compound, symmetry, case, theory, OOH adsorption energy E_ads calculated within the random-phase approximation (RPA) [eV]
(100) AgTe₃ surface, Im-3m, sites: 1, "RPA, on RPBE's structures", 4.49